DFT results

formula  symmetry  functional  result
triclinic AlAuTe2  P1  r2SCAN+rVV10  mean Bader effective charge Q_B of Au -0.50 e; mean Bader effective charge Q_B of Al 2.00 e; mean Bader effective charge Q_B of Te -0.75 e
monoclinic Ac2N2Te  C2/c  r2SCAN  mean Bader effective charge Q_B of Ac 1.92 e; mean Bader effective charge Q_B of N -1.24 e; mean Bader effective charge Q_B of Te -1.35 e
Ti5VC3  Cmmm  r2SCAN  mean Bader effective charge Q_B of Ti 1.26 e; mean Bader effective charge Q_B of V 0.75 e; mean Bader effective charge Q_B of C -2.35 e
Sr2In3Bi2  C2/m  r2SCAN+rVV10  mean Bader effective charge Q_B of Sr 1.37 e; mean Bader effective charge Q_B of In -0.25 e; mean Bader effective charge Q_B of Bi -0.99 e
Sr2Pd3Si  R-3m  r2SCAN  mean Bader effective charge Q_B of Sr 1.30 e; mean Bader effective charge Q_B of Pd -0.77 e; mean Bader effective charge Q_B of Si -0.31 e
monoclinic Sn6As2Te3Se  C2/m  r2SCAN+rVV10  mean Bader effective charge Q_B of Sn 0.73 e; mean Bader effective charge Q_B of As -0.80 e; mean Bader effective charge Q_B of Te -0.63 e; mean Bader effective charge Q_B of Se -0.87 e
monoclinic NbHf  P2_1/m  r2SCAN  mean Bader effective charge Q_B of Hf 0.48 e; mean Bader effective charge Q_B of Nb -0.48 e
CsScO2  I-42d  r2SCAN  mean Bader effective charge Q_B of Cs 0.82 e; mean Bader effective charge Q_B of Sc 2.00 e; mean Bader effective charge Q_B of O -1.41 e
rhombohedral Rh2Ni7La3  R-3m  r2SCAN  mean Bader effective charge Q_B of La 1.27 e; mean Bader effective charge Q_B of Ni -0.39 e; mean Bader effective charge Q_B of Rh -0.53 e
BeAl2Po4  I-4  r2SCAN+rVV10  mean Bader effective charge Q_B of Be 1.45 e; mean Bader effective charge Q_B of Al 1.74 e; mean Bader effective charge Q_B of Po -1.23 e
Tl2CuCdBr5  Cmc21  r2SCAN+rVV10  mean Bader effective charge Q_B of Tl 0.69 e; mean Bader effective charge Q_B of Cu 0.52 e; mean Bader effective charge Q_B of Cd 1.08 e; mean Bader effective charge Q_B of Br -0.59 e
monoclinic BeAg4Cl6  Cc  r2SCAN+rVV10  mean Bader effective charge Q_B of Ag 0.58 e; mean Bader effective charge Q_B of Be 1.72 e; mean Bader effective charge Q_B of Cl -0.67 e
tetragonal Ag3FeTi8  P4/mmm  r2SCAN  mean Bader effective charge Q_B of Ti 0.64 e; mean Bader effective charge Q_B of Fe -1.53 e; mean Bader effective charge Q_B of Ag -1.00 e
tetragonal Mg2SrSi2  I4/mmm  r2SCAN  mean Bader effective charge Q_B of Sr 1.37 e; mean Bader effective charge Q_B of Mg 1.51 e; mean Bader effective charge Q_B of Si -2.19 e
C17H13NO5  P-1  r2SCAN+rVV10  mean Bader effective charge Q_B of C 0.30 e; mean Bader effective charge Q_B of H 0.16 e; mean Bader effective charge Q_B of O -1.19 e; mean Bader effective charge Q_B of N -1.25 e
BaMg10Au2  Fmmm  r2SCAN  mean Bader effective charge Q_B of Ba 0.99 e; mean Bader effective charge Q_B of Au -2.92 e
rhombohedral Hf4C2Te  R-3m  r2SCAN  mean Bader effective charge Q_B of Hf 1.42 e; mean Bader effective charge Q_B of C -2.29 e; mean Bader effective charge Q_B of Te -1.09 e
triclinic TaCsSiSe5  P-1  r2SCAN+rVV10  mean Bader effective charge Q_B of Cs 0.82 e; mean Bader effective charge Q_B of Ta 1.95 e; mean Bader effective charge Q_B of Si 2.20 e; mean Bader effective charge Q_B of Se -0.99 e
Zr2Ir12Si7  P-3  r2SCAN  mean Bader effective charge Q_B of Zr 1.90 e; mean Bader effective charge Q_B of Ir -1.21 e; mean Bader effective charge Q_B of Si 1.54 e
perovskite GaLuO3  -  r2SCAN  mean Bader effective charge Q_B of Lu 2.21 e; mean Bader effective charge Q_B of Ga 1.99 e; mean Bader effective charge Q_B of O -1.40 e
La2Pd4ZnSn3  P-4m2  r2SCAN  mean Bader effective charge Q_B of La 1.61 e; mean Bader effective charge Q_B of Pd -0.92 e; mean Bader effective charge Q_B of Zn 0.18 e; mean Bader effective charge Q_B of Sn 0.10 e
CaTiBi3  Pbcm  r2SCAN+rVV10  mean Bader effective charge Q_B of Ca 1.38 e; mean Bader effective charge Q_B of Ti 1.18 e; mean Bader effective charge Q_B of Bi -0.86 e
tetragonal In2Mg2Ba  P4/nmm  r2SCAN  mean Bader effective charge Q_B of Ba 1.20 e; mean Bader effective charge Q_B of Mg 1.25 e; mean Bader effective charge Q_B of In -1.85 e
hexagonal PtGdAs  P6_3/mmc  r2SCAN  mean Bader effective charge Q_B of Gd 1.74 e; mean Bader effective charge Q_B of Pt -1.11 e; mean Bader effective charge Q_B of As -0.63 e